Computed values

According to r2SCAN, the (314̄2) face of Ba₃InB₃O₉ [No. 148] (top layer Ba (out of Ba₃B₃O₃), then O, a half-occupied layer of O, a half-occupied layer of O, Ba₂B₃O₃ (out of Ba₃B₃O₃) and 3 O) has a filled surface states above valence top of 0.80 eV, an empty surface states below conduction bottom of 0.99 eV and a tensile surface stress averaged over directions of 0.2 N/m.
According to r2SCAN, the (111) face of L12 Fe₃Ge (top layer Fe₃Ge, then Fe₃Ge) has a tensile surface stress averaged over directions of 3.3 N/m.
At the r2SCAN+rVV10 level, Ta₃Te₂ [No. 139] shows an exfoliation energy of 30.3 meV/Å², an exfoliation energy of 73 meV/atom, a layer states at Fermi level of 0.43 per eV per atom, a layer work function of 3.78 eV and a layer thickness between outermost nuclei of 6.01 Å.
At the r2SCAN with HSE06 band edges level, lithium on the calcium site in ZrHfCa₂O₆ [No. 14] (in the growth environment that most promotes this defect) shows a formation energy with Fermi level at valence band top (charge +2) of 0.79 eV, a formation energy with Fermi level at valence band top (charge 0) of 1.96 eV and a formation energy with Fermi level at valence band top (charge -1) of 2.93 eV.
At the r2SCAN level, the (10-10) surface of Al4B6O15 [R3] (ending in 2 O over B3O3 (out of B4O4), Al, B, O, 2 O (out of BO2) and O and, on the other side, ending in O over B (out of BO2), O, BO (out of B4O4) and O) shows a mean surface energy of 1.28 J/m², a filled surface states above valence top of 1.49 eV, an empty surface states below conduction bottom of 0.69 eV and a mean tensile surface stress averaged over directions of -0.8 N/m.
According to r2SCAN+rVV10 with HSE06 band edges, magnesium on the gallium site in GaNa₃K₆Sb₄ [No. 194] (remark: further charges may be stable) has a unpaired electrons (charge 0) of 1 and a unpaired electrons (charge -1) of 0.00.
At the r2SCAN+rVV10 with HSE06 band edges level, a tellurium antisite on the tungsten site in 2H-WTe₂ [No. 194] (in the growth environment that most promotes this defect) shows a formation energy with Fermi level at valence band top (charge +2) of 2.81 eV, a formation energy with Fermi level at valence band top (charge +1) of 2.91 eV, a formation energy with Fermi level at valence band top (charge 0) of 3.21 eV, a formation energy with Fermi level at valence band top (charge -1) of 3.96 eV and a formation energy with Fermi level at valence band top (charge -2) of 4.83 eV.
At the r2SCAN level, Ni₂Co₃Fe₂ [No. 12] shows a formation energy of -0.04 eV/atom.
At the r2SCAN with HSE06 band edges level, fluorine on the oxygen site in wolframite-type MoMgO₄ [No. 13] (on the 4g position, fractional coordinates 0.28, 0.39, 0.06) (remark: further charges may be stable) shows a unpaired electrons (charge +1) of 0.00 and a unpaired electrons (charge 0) of 1.
At the r2SCAN level, the (010) face of Ga₃Mg₉Sr [No. 12] (top layer 2 Mg, then 2 Mg and 2 Ga) shows a work function of 3.70 eV.
At the r2SCAN+rVV10 level, YIn4Cl7 [C2/m] shows an energy above hull of 50 meV/atom, a cohesive energy of 3.55 eV/atom and a density of 3.74 g/cm³.
According to r2SCAN+rVV10 with HSE06 band edges, Ca vacancy in Ba2CaBi2 [Cmc21] has a zero phonon line (electron capture at charge -1) of 0.85 eV.
At the r2SCAN level, the (100) face of Sn₂Zn₂Sr [No. 11] (top layer Sn, then SrZnSn) shows a tensile surface stress averaged over directions of 1.4 N/m.
At the r2SCAN with HSE06 band edges level, C on Zr's site in ZrO2 [Pca21] (remark: further charges may be stable) shows a transition level above valence band (+4/+3) of 0.64 eV, a transition level below conduction band (+4/+3) of 4.85 eV, a transition level above valence band (+3/+1) of 0.75 eV, a transition level below conduction band (+3/+1) of 4.75 eV, a transition level above valence band (+1/0) of 0.94 eV and a transition level below conduction band (+1/0) of 4.56 eV.
At the r2SCAN+rVV10 with HSE06 band edges level, a gallium interstitial in Ga₂Te₃ [No. 9] shows a zero phonon line (electron capture at charge +3) of 0.84 eV, a relaxation energy (electron capture at charge +3) of 0.18 eV, a mean phonon energy (electron capture at charge +3) of 14 meV, a lower bound on the Huang Rhys factor (electron capture at charge +3) of 13.3, a classical barrier to nonradiative capture (electron capture at charge +3) of 0.59 eV and an emission peak if radiative (electron capture at charge +3) of 0.65 eV.
According to r2SCAN with HSE06 band edges, a beryllium vacancy in BeZnSe₂ [No. 122] (in the growth environment that most promotes this defect) (remark: further charges may be stable) has a formation energy with Fermi level in mid gap of 0.25 eV.
At the r2SCAN with HSE06 band edges level, Mg vacancy in MgZn2N2 [P-3m1] (remark: further charges may be stable) shows a transition level above valence band (0/-1) of 0.01 eV, a transition level below conduction band (0/-1) of 1.44 eV, a transition level above valence band (-1/-2) of 0.06 eV and a transition level below conduction band (-1/-2) of 1.39 eV.
At the HSE06 level, scandium on the hafnium site adjacent to silicon on the hafnium site in ZrHfO₄ [No. 7] (chemically ordered alloy) shows a transition level above valence band (0/-1) of 1.23 eV and a transition level below conduction band (0/-1) of 4.35 eV.
At the HSE06 level, the (100) face of MgBa₂SeO₆ [No. 225] (top layer O, then 2 Ba, from the bulk band edges) shows an electron affinity of 1.79 eV.
According to r2SCAN+rVV10 with HSE06 band edges, carbon on the arsenic site in Mg₂SrAs₂ [No. 164] (in the growth environment that most promotes this defect) (remark: further charges may be stable) has a formation energy with Fermi level at valence band top (charge +1) of 2.79 eV, a formation energy with Fermi level at valence band top (charge 0) of 2.32 eV and a formation energy with Fermi level at valence band top (charge -1) of 2.83 eV.
According to DD-RSH-CAM, a carbon antisite on the boron site in B₂CS [No. 122] has a transition level above valence band (+1/-1) of 1.75 eV and a transition level below conduction band (+1/-1) of 0.56 eV.
At the HSE06 level, magnesium on the hafnium site adjacent to tantalum on the hafnium site in monoclinic HfO₂ [No. 14] (remark: the host may rearrange around Mg_Hf–Ta_Hf(+1)) shows a binding energy (positive if they attract) (Mg_Hf(0) + Ta_Hf(+1) → Mg_Hf–Ta_Hf(+1)) of 0.20 eV.
According to r2SCAN with HSE06 band edges, O vacancy in BaSrZn2O2Se2 [P3m1] (site 1c at 2/3 1/3 0.45, in the growth that favours it most) (remark: further charges may be stable) has a formation energy with Fermi level at valence band top (charge +2) of -1.71 eV, a formation energy with Fermi level at valence band top (charge +1) of -0.29 eV and a formation energy with Fermi level at valence band top (charge 0) of 1.47 eV.
At the r2SCAN with HSE06 band edges level, Mg on Cu's site in Bi2CuSbO6 [P21/c] (in the growth that favours it most) shows a formation energy with Fermi level in mid gap of 0.72 eV.